Computed values

formula; case; functional; remark; result
(2×1) reconstruction of clean Si(001); band of the bend of SiH bonded to three Si (2 modes per cell) at the reacting site after the step SiH4(g) → SiH3* + H* (at neighbouring atoms of two dimers in one row (bare Si and bare Ge)), supercell cross-section 2.4 nm²; PBEsol; "not checked against measurements; the product may have lower forms"; out-of-plane IR intensity per cell 0.1 km/mol
otherwise H-covered 3C-SiC(001)-2×1; "band of the bend of SiH bonded to two C and Si (the higher in wavenumber of 2 such; one mode per cell) at the reacting site before the step C2H2(g) → C2H2* (at the two atoms of one dimer (bare Si and bare Si)), supercell cross-section 1.5 nm²"; r²SCAN+rVV10; "not checked against measurements; less sure, as it couples to atoms that were held"; out-of-plane IR intensity per cell 0.0 km/mol
β-Si3N4(0001) functionalized with NH2 at 6.0/nm² and NH at 6.0/nm²; "band of the bend of NH bonded to two Si (mixed with the umbrella of CH3 bonded to Si; one mode per cell) at the reacting site after the step N-H* + SiMe3(NMe2) → N-SiMe2(NMe2)* + CH4, supercell cross-section 1.5 nm²"; PBEsol; "not checked against measurements; the product may have lower forms"; out-of-plane IR intensity per cell 77 km/mol
hydroxylated monoclinic HfO2(-111), with 2.3 terminal OH and 2.3 bridging OH per nm²; "band of the O-H stretch of hydrogen-bonded OH bonded to two Hf (the 3rd highest in wavenumber of 3 such; one mode per cell) at the reacting site after the step (O)2HfCl2* + H2O → (O)2HfCl(OH)* + HCl (earlier: HfCl4 binds at O-H and loses Cl as HCl, then the grafted group loses Cl as HCl to another O-H), 1.3 nm² cell"; PBEsol; "not checked against measurements; the product may have lower forms; rough, from few k-points"; in-plane infrared intensity Ix + Iy per cell 3100 km/mol
hydroxylated α-cristobalite SiO2(101) (single silanols, 4.9 OH/nm²); "band of the rock of CH3 bonded to N (the 3rd highest in wavenumber of 3 such; 2 modes per cell) at the reacting site after the step O-H* + Mo(NtBu)2(NMe2)2 → O-Mo(NtBu)2(NMe2)* + HNMe2, supercell cross-section 1.6 nm²"; PBEsol; "not checked against measurements; the product may have lower forms; rough, from few k-points"; in-plane infrared intensity Ix + Iy per cell 16 km/mol
H-terminated Ge(100)-(2×1) (one H per dimer atom); "band of the Hf-N stretch of N bonded to two C and Hf (mixed with the rock of CH3 bonded to C; the higher in wavenumber of 2 such; one mode per cell) at the reacting site after the step Ge-H* + Hf(NEtMe)4 → Ge-Hf(NEtMe)3* + HNEtMe, supercell cross-section 1.3 nm²"; PBEsol; "not checked against measurements; the product may have lower forms"; out-of-plane IR intensity per cell 9.2 km/mol
adsorbate-free Ru(0001); "band of the Mo-Cl stretch of Cl bonded to Mo and Ru (mixed with the Ru-Cl stretch of Cl bonded to Mo and Ru; one mode per cell) at the reacting site after the step MoO2Cl2 → MoOCl2* + O*, supercell cross-section 1.0 nm²"; r²SCAN+rVV10; "not checked against measurements; the product may have lower forms"; out-of-plane IR intensity per cell 2.4 km/mol
hydroxylated (-111) face of monoclinic-phase ZrO2 with singly coordinated OH at 2.3 nm⁻², bridging OH at 2.3 nm⁻² and molecular H2O at 2.3 nm⁻²; band of the torsion of OH bonded to Zr (3 modes per cell), supercell cross-section 1.3 nm²; PBEsol; "not checked against measurements; rough, from few k-points"; in-plane infrared intensity Ix + Iy per cell 120 km/mol